Relaxed structures from a DFT study of Mo on Si's site at the 90° Shockley partial in Si (Fd-3m)

They can include metastable forms and reference structures, such as a clean host or a free molecule. Learned potentials proposed many of the starting structures, and made any amorphous part.

The defect in the dipole's cell (MoSi575, charge -1, net moment 1 μB), relaxed in r2SCAN:
576
Lattice="18.8602 -18.9094 0.0129 21.0645 18.9094 -0.0214 0 0 15.3992" pbc="T T T"
Si 19.634 -16.151 0.026
Si 21.823 -15.354 0.023
Si 15.074 -12.986 0.019
Si 21.733 -12.998 0.015
Si 17.295 -12.197 0.019
Si 23.917 -12.175 0.011
Si 10.555 -9.851 0.016
Si 17.266 -9.83 0.014
Si 23.887 -9.838 0.005
Si 19.492 -9.048 0.011
Si 19.526 -6.687 0.011
Si 28.307 -6.004 0.003
Si 8.257 -5.882 0.012
Si 15.074 -5.887 0.005
Si 21.755 -5.9 0.007
Si 28.308 -3.684 0.007
Si 34.757 -3.59 0.017
Si 8.18 -3.51 0.001
Si 15.173 -3.522 0.003
Si 21.87 -3.54 0.008
Si 30.489 -2.918 0.021
Si 3.668 -2.759 0.025
Si 24.109 -2.754 0.003
Si 17.449 -2.749 0.003
Si 17.755 -0.401 0.012
Si 36.593 -0.403 0.029
Si 1.069 0.395 0.044
Si 19.999 0.399 -0.003
Si 20.279 2.749 0.006
Si 34.007 2.735 0.035
Si 7.341 2.788 0.003
Si 13.751 2.895 0.015
Si 22.535 3.536 0.01
Si 15.96 3.609 0.005
Si 36.22 3.556 0.008
Si 29.391 5.817 0.02
Si 16.019 5.945 0.006
Si 22.631 5.897 0.005
Si 18.23 6.716 0.002
Si 24.88 6.665 0.012
Si 31.625 6.664 0.006
Si 24.899 9.035 0.006
Si 18.244 9.064 0.005
Si 13.842 9.834 0.015
Si 27.133 9.823 0.017
Si 20.454 9.852 0
Si 13.806 12.169 0.042
Si 20.411 12.209 0
Si 27.101 12.2 0.004
Si 15.992 12.975 0.001
Si 22.623 12.994 -0.001
Si 22.522 15.353 0
Si 18.065 16.149 0.004
Si 3.337 -0.4 0.088
Si 7.627 0.426 0.075
Si 34.334 0.367 0.061
Si 29.407 3.418 0.074
Si 13.354 0.614 0.262
Si 30.542 -0.607 0.354
Si 11.139 0.616 1.255
Si 11.72 -3.421 1.807
Si 10.583 2.867 1.76
Si 18.423 -12.984 1.942
Si 25.024 -12.965 1.923
Si 13.927 -12.209 1.944
Si 20.631 -12.197 1.938
Si 13.913 -9.83 1.933
Si 20.6 -9.84 1.934
Si 27.184 -9.826 1.902
Si 29.402 -9.101 1.922
Si 9.434 -9.037 1.945
Si 16.148 -9.04 1.941
Si 22.808 -9.043 1.933
Si 29.389 -6.784 1.925
Si 16.177 -6.669 1.941
Si 22.842 -6.692 1.93
Si 9.434 -6.634 1.932
Si 18.423 -5.896 1.935
Si 25.059 -5.91 1.92
Si 11.687 -5.819 1.871
Si 25.171 -3.557 1.922
Si 18.529 -3.534 1.937
Si 27.389 -2.775 1.945
Si 33.664 -2.787 1.935
Si 14.06 -2.697 1.908
Si 20.782 -2.747 1.926
Si 28.111 -0.49 1.947
Si 33.068 -0.492 1.889
Si 21.079 -0.398 1.91
Si 23.362 0.376 1.858
Si 37.683 0.41 1.93
Si 23.659 2.728 1.915
Si 4.073 2.759 1.938
Si 16.978 2.759 1.934
Si 19.206 3.549 1.93
Si 25.965 3.457 1.915
Si 32.776 3.487 1.939
Si 6.226 3.603 1.907
Si 12.717 3.73 1.919
Si 26.014 5.842 1.92
Si 19.304 5.905 1.926
Si 32.767 5.868 1.928
Si 12.738 6.037 1.927
Si 14.951 6.747 1.93
Si 21.531 6.695 1.926
Si 8.343 6.761 1.86
Si 28.275 9.017 1.937
Si 14.948 9.076 1.937
Si 21.557 9.057 1.926
Si 23.784 9.841 1.926
Si 17.146 9.86 1.927
Si 17.1 12.205 1.927
Si 23.751 12.208 1.926
Si 19.295 12.998 1.924
Si 25.975 13.006 1.928
Si 19.187 15.35 1.92
Si 21.378 16.145 1.921
Si 21.058 18.504 1.934
Si 16.317 -16.136 1.95
Si 18.52 -15.342 1.95
Si 31.562 -5.964 1.986
Si 31.51 -3.623 2.002
Si 4.825 -3.536 1.953
Si 7.05 -2.707 1.959
Si 14.537 -0.37 2.008
Si 4.47 0.411 2.008
Si 16.757 0.405 1.958
Si 30.563 2.512 1.964
Si 28.275 6.613 1.957
Si 6.785 -0.341 2.111
Mo 30.609 0.123 2.56
Si 11.237 -0.34 3.465
Si 26.674 0.302 3.699
Si 9.471 3.68 3.695
Si 26.093 -9.069 3.835
Si 12.78 -9.021 3.85
Si 26.099 -6.74 3.846
Si 12.795 -6.623 3.827
Si 28.34 -3.724 3.85
Si 21.863 -3.546 3.843
Si 24.092 -2.761 3.834
Si 10.657 -2.646 3.755
Si 24.399 -0.414 3.785
Si 36.582 -0.396 3.826
Si 34.292 0.384 3.753
Si 20.291 2.749 3.849
Si 34.005 2.748 3.838
Si 13.693 2.783 3.825
Si 22.547 3.532 3.835
Si 22.643 5.898 3.842
Si 9.453 6.005 3.762
Si 18.212 6.694 3.849
Si 24.893 6.669 3.836
Si 11.646 6.771 3.848
Si 18.234 9.046 3.846
Si 24.916 9.049 3.843
Si 20.444 9.841 3.849
Si 20.403 12.198 3.847
Si 27.144 12.248 3.847
Si 22.612 12.985 3.848
Si 22.506 15.343 3.844
Si 18.077 16.159 3.84
Si 19.643 -16.144 3.876
Si 21.83 -15.343 3.874
Si 15.078 -12.99 3.865
Si 21.735 -12.992 3.864
Si 17.298 -12.201 3.867
Si 23.928 -12.196 3.857
Si 10.551 -9.863 3.867
Si 23.893 -9.852 3.853
Si 17.27 -9.837 3.861
Si 19.493 -9.054 3.858
Si 19.527 -6.694 3.854
Si 28.315 -6.031 3.852
Si 15.058 -5.862 3.864
Si 21.751 -5.902 3.851
Si 8.32 -5.802 3.866
Si 34.769 -3.573 3.856
Si 15.132 -3.487 3.869
Si 8.306 -3.387 3.857
Si 3.644 -2.767 3.868
Si 30.447 -2.761 3.945
Si 17.428 -2.737 3.863
Si 3.321 -0.406 3.877
Si 17.738 -0.389 3.916
Si 1.086 0.404 3.857
Si 13.436 0.427 3.9
Si 20.013 0.398 3.862
Si 27.063 2.647 3.859
Si 7.297 2.89 3.858
Si 29.41 3.326 3.896
Si 15.91 3.558 3.853
Si 36.224 3.554 3.852
Si 29.391 5.763 3.889
Si 15.997 5.91 3.852
Si 31.618 6.647 3.855
Si 11.638 9.09 3.852
Si 13.847 9.842 3.861
Si 27.155 9.853 3.851
Si 13.817 12.173 3.878
Si 15.998 12.988 3.852
Si 7.7 0.6 4.127
Si 29.73 -0.588 4.724
Si 9.906 0.605 5.126
Si 27.568 -0.656 5.626
Si 10.449 2.849 5.628
Si 11.709 -3.43 5.741
Si 23.351 0.393 5.728
Si 37.703 0.407 5.743
Si 25.914 3.498 5.747
Si 8.359 6.746 5.712
Si 16.306 -16.144 5.801
Si 18.512 -15.353 5.803
Si 18.416 -12.994 5.795
Si 25.025 -12.947 5.795
Si 13.944 -12.197 5.789
Si 20.624 -12.209 5.792
Si 20.586 -9.855 5.787
Si 13.918 -9.822 5.774
Si 27.197 -9.83 5.755
Si 22.792 -9.068 5.778
Si 29.402 -9.066 5.788
Si 9.43 -9.044 5.79
Si 16.153 -9.041 5.783
Si 16.184 -6.674 5.778
Si 22.808 -6.725 5.779
Si 29.399 -6.744 5.793
Si 9.431 -6.643 5.788
Si 25.015 -5.964 5.771
Si 31.588 -5.958 5.813
Si 18.429 -5.9 5.778
Si 11.68 -5.827 5.765
Si 4.809 -3.553 5.783
Si 25.065 -3.636 5.773
Si 31.555 -3.623 5.823
Si 18.54 -3.541 5.774
Si 27.268 -2.946 5.766
Si 33.694 -2.771 5.784
Si 7.02 -2.709 5.773
Si 14.02 -2.691 5.817
Si 20.792 -2.748 5.769
Si 21.099 -0.4 5.769
Si 33.409 -0.407 5.752
Si 4.309 0.406 5.829
Si 16.602 0.41 5.84
Si 23.632 2.743 5.765
Si 4.078 2.771 5.787
Si 16.966 2.753 5.779
Si 19.203 3.541 5.77
Si 32.866 3.521 5.796
Si 6.236 3.627 5.801
Si 12.664 3.582 5.752
Si 12.708 5.926 5.757
Si 19.303 5.901 5.771
Si 25.994 5.871 5.766
Si 32.788 5.892 5.779
Si 28.252 6.638 5.778
Si 14.918 6.704 5.774
Si 21.533 6.686 5.767
Si 14.932 9.047 5.78
Si 21.556 9.048 5.77
Si 28.265 9.032 5.777
Si 17.139 9.83 5.769
Si 23.784 9.828 5.769
Si 17.104 12.175 5.762
Si 23.746 12.195 5.768
Si 19.294 12.993 5.771
Si 25.967 12.992 5.77
Si 19.193 15.35 5.764
Si 21.386 16.147 5.771
Si 21.101 18.513 5.766
Si 6.52 -0.374 5.887
Si 14.277 -0.332 5.944
Si 30.647 2.681 5.881
Si 31.222 0.379 6.219
Si 9.81 -0.373 7.314
Si 10.404 -2.68 7.599
Si 26.695 0.337 7.585
Si 9.467 3.672 7.587
Si 9.445 5.994 7.638
Si 19.642 -16.148 7.728
Si 21.83 -15.349 7.725
Si 15.073 -12.991 7.72
Si 21.74 -12.992 7.716
Si 17.294 -12.199 7.721
Si 23.924 -12.165 7.712
Si 10.549 -9.861 7.718
Si 17.262 -9.834 7.714
Si 23.899 -9.824 7.706
Si 19.487 -9.051 7.711
Si 12.785 -9.047 7.7
Si 26.106 -9.045 7.681
Si 12.814 -6.661 7.676
Si 19.517 -6.691 7.71
Si 26.124 -6.706 7.694
Si 8.255 -5.881 7.711
Si 15.071 -5.891 7.705
Si 21.743 -5.904 7.704
Si 28.338 -5.941 7.714
Si 28.38 -3.597 7.721
Si 34.795 -3.623 7.683
Si 8.179 -3.509 7.701
Si 15.172 -3.525 7.702
Si 21.846 -3.545 7.705
Si 3.667 -2.76 7.723
Si 17.448 -2.751 7.7
Si 24.077 -2.76 7.695
Si 17.759 -0.402 7.705
Si 24.407 -0.411 7.65
Si 36.708 -0.404 7.69
Si 20.004 0.398 7.681
Si 34.495 0.374 7.655
Si 20.278 2.749 7.698
Si 27.024 2.692 7.666
Si 34.017 2.715 7.726
Si 7.34 2.788 7.703
Si 13.754 2.893 7.712
Si 29.337 3.435 7.729
Si 22.532 3.536 7.692
Si 15.964 3.607 7.701
Si 36.226 3.554 7.716
Si 29.362 5.83 7.712
Si 16.022 5.944 7.698
Si 22.63 5.897 7.697
Si 31.61 6.647 7.701
Si 11.65 6.736 7.677
Si 18.233 6.715 7.698
Si 24.878 6.664 7.695
Si 24.897 9.035 7.699
Si 11.645 9.057 7.681
Si 18.246 9.064 7.698
Si 13.846 9.836 7.705
Si 20.456 9.849 7.696
Si 27.132 9.821 7.704
Si 13.816 12.173 7.724
Si 20.413 12.206 7.696
Si 27.099 12.199 7.699
Si 16.012 12.951 7.686
Si 22.624 12.991 7.697
Si 22.522 15.351 7.697
Si 18.092 16.14 7.694
Si 30.591 -2.844 7.812
Si 3.342 -0.4 7.792
Si 1.079 0.397 7.751
Si 7.623 0.425 7.777
Si 13.36 0.612 7.962
Si 31.144 -0.615 8.38
Si 11.143 0.614 8.952
Si 33.325 -0.601 9.424
Si 11.721 -3.42 9.507
Si 10.585 2.865 9.457
Si 18.423 -12.988 9.643
Si 25.025 -12.966 9.622
Si 13.896 -12.251 9.642
Si 20.63 -12.199 9.638
Si 13.892 -9.858 9.632
Si 20.596 -9.843 9.632
Si 27.186 -9.829 9.601
Si 16.132 -9.059 9.64
Si 29.404 -9.108 9.617
Si 9.431 -9.036 9.643
Si 22.804 -9.046 9.631
Si 29.397 -6.791 9.619
Si 16.165 -6.683 9.641
Si 22.83 -6.696 9.628
Si 9.433 -6.632 9.631
Si 18.411 -5.905 9.636
Si 25.044 -5.917 9.617
Si 11.687 -5.818 9.57
Si 25.13 -3.565 9.619
Si 18.516 -3.541 9.638
Si 33.738 -2.896 9.632
Si 20.765 -2.751 9.627
Si 27.344 -2.798 9.642
Si 14.062 -2.696 9.607
Si 21.041 -0.398 9.619
Si 27.577 -0.438 9.586
Si 23.302 0.392 9.578
Si 37.691 0.404 9.644
Si 23.626 2.74 9.618
Si 4.074 2.757 9.64
Si 16.982 2.76 9.633
Si 32.731 3.387 9.637
Si 19.212 3.547 9.631
Si 25.92 3.488 9.616
Si 6.226 3.602 9.607
Si 12.72 3.727 9.617
Si 32.72 5.804 9.624
Si 19.306 5.905 9.626
Si 25.993 5.865 9.621
Si 12.742 6.033 9.623
Si 28.252 6.637 9.65
Si 14.955 6.741 9.623
Si 21.534 6.692 9.626
Si 8.343 6.759 9.559
Si 28.266 9.034 9.634
Si 14.954 9.069 9.626
Si 21.556 9.054 9.626
Si 23.784 9.836 9.626
Si 17.152 9.853 9.625
Si 17.108 12.197 9.626
Si 23.749 12.204 9.627
Si 19.301 12.991 9.624
Si 25.973 13.004 9.627
Si 19.195 15.343 9.622
Si 21.383 16.142 9.623
Si 21.064 18.502 9.644
Si 16.322 -16.143 9.653
Si 18.523 -15.345 9.652
Si 31.588 -6.023 9.694
Si 31.568 -3.702 9.732
Si 4.822 -3.538 9.653
Si 7.047 -2.707 9.659
Si 14.546 -0.369 9.708
Si 4.464 0.409 9.716
Si 16.77 0.404 9.659
Si 30.377 2.654 9.714
Si 6.781 -0.342 9.814
Si 29.765 0.35 9.961
Si 11.24 -0.34 11.163
Si 34.23 0.338 11.449
Si 9.472 3.676 11.393
Si 26.085 -9.081 11.532
Si 12.777 -9.025 11.549
Si 26.084 -6.755 11.54
Si 12.793 -6.625 11.526
Si 28.299 -6.059 11.537
Si 28.316 -3.753 11.541
Si 21.844 -3.55 11.546
Si 24.068 -2.762 11.539
Si 10.658 -2.645 11.454
Si 24.301 -0.407 11.529
Si 36.542 -0.413 11.52
Si 26.519 0.361 11.498
Si 33.981 2.709 11.541
Si 13.695 2.784 11.525
Si 36.206 3.534 11.544
Si 9.453 5.999 11.459
Si 11.646 6.762 11.544
Si 11.64 9.078 11.547
Si 27.142 12.251 11.548
Si 18.089 16.149 11.548
Si 19.642 -16.149 11.578
Si 21.828 -15.348 11.575
Si 15.063 -13.008 11.562
Si 21.732 -12.997 11.564
Si 17.287 -12.213 11.564
Si 23.924 -12.202 11.556
Si 10.548 -9.864 11.564
Si 23.887 -9.859 11.552
Si 17.262 -9.847 11.56
Si 19.486 -9.06 11.557
Si 19.519 -6.7 11.554
Si 15.056 -5.864 11.565
Si 21.742 -5.906 11.551
Si 8.319 -5.8 11.565
Si 34.796 -3.606 11.589
Si 15.132 -3.487 11.57
Si 8.305 -3.386 11.556
Si 30.45 -2.891 11.649
Si 3.641 -2.77 11.571
Si 17.427 -2.738 11.568
Si 3.31 -0.41 11.587
Si 17.74 -0.388 11.628
Si 1.068 0.398 11.577
Si 13.44 0.427 11.599
Si 20.017 0.397 11.589
Si 26.992 2.693 11.576
Si 20.289 2.75 11.558
Si 7.297 2.887 11.557
Si 22.545 3.534 11.555
Si 15.913 3.558 11.552
Si 29.356 5.834 11.604
Si 15.998 5.911 11.552
Si 22.64 5.9 11.551
Si 31.61 6.642 11.556
Si 18.214 6.694 11.551
Si 24.89 6.672 11.553
Si 18.233 9.047 11.552
Si 24.914 9.051 11.55
Si 13.857 9.805 11.561
Si 20.444 9.84 11.552
Si 27.152 9.858 11.556
Si 13.837 12.124 11.583
Si 20.401 12.198 11.553
Si 16.009 12.96 11.563
Si 22.611 12.983 11.551
Si 22.503 15.341 11.551
Si 29.32 3.44 11.656
Si 7.702 0.597 11.827
Si 29.869 -0.644 12.109
Si 9.909 0.605 12.825
Si 27.715 -0.633 13.234
Si 10.45 2.848 13.328
Si 11.71 -3.429 13.44
Si 27.285 -2.919 13.446
Si 8.356 6.736 13.409
Si 16.291 -16.152 13.498
Si 18.501 -15.36 13.498
Si 18.41 -12.999 13.493
Si 25.021 -12.953 13.494
Si 13.942 -12.2 13.486
Si 20.619 -12.212 13.489
Si 20.585 -9.855 13.484
Si 13.917 -9.823 13.472
Si 27.19 -9.843 13.451
Si 22.792 -9.067 13.476
Si 29.397 -9.086 13.48
Si 9.431 -9.04 13.49
Si 16.153 -9.042 13.482
Si 29.387 -6.77 13.48
Si 16.185 -6.675 13.478
Si 22.811 -6.72 13.475
Si 9.432 -6.64 13.486
Si 25.02 -5.954 13.465
Si 31.591 -6.026 13.508
Si 18.43 -5.9 13.48
Si 11.68 -5.825 13.464
Si 31.552 -3.71 13.515
Si 4.81 -3.554 13.485
Si 25.077 -3.617 13.464
Si 18.542 -3.541 13.479
Si 33.668 -2.791 13.491
Si 7.02 -2.71 13.473
Si 14.02 -2.69 13.518
Si 20.794 -2.748 13.481
Si 21.108 -0.4 13.505
Si 33.362 -0.43 13.489
Si 4.31 0.403 13.53
Si 16.599 0.412 13.546
Si 23.368 0.389 13.509
Si 37.623 0.39 13.47
Si 23.635 2.743 13.49
Si 4.076 2.768 13.487
Si 16.965 2.755 13.482
Si 19.202 3.542 13.478
Si 25.917 3.499 13.509
Si 32.856 3.517 13.491
Si 6.235 3.623 13.501
Si 12.664 3.582 13.452
Si 12.708 5.926 13.458
Si 19.302 5.902 13.476
Si 25.994 5.873 13.489
Si 32.785 5.89 13.478
Si 14.919 6.698 13.479
Si 21.532 6.687 13.476
Si 28.246 6.66 13.515
Si 14.934 9.039 13.492
Si 21.556 9.049 13.475
Si 28.262 9.046 13.487
Si 17.138 9.831 13.479
Si 23.783 9.829 13.476
Si 17.1 12.177 13.486
Si 23.745 12.196 13.472
Si 19.29 12.995 13.478
Si 25.967 12.991 13.473
Si 19.188 15.354 13.481
Si 21.381 16.147 13.479
Si 21.051 18.508 13.479
Si 6.521 -0.376 13.587
Si 14.274 -0.33 13.646
Si 30.624 2.705 13.552
Si 31.15 0.383 13.714
Si 9.812 -0.373 15.012
Si 10.405 -2.68 15.298
Si 9.467 3.672 15.287
Si 9.443 5.994 15.338
Si 26.092 -9.068 15.378
Si 12.791 -9.039 15.399
Si 12.818 -6.656 15.374
Si 26.098 -6.737 15.389
Si 24.565 -0.424 15.373
Si 26.961 0.263 15.361
Si 27.106 2.648 15.384
Si 11.648 6.737 15.378
Si 11.641 9.059 15.384
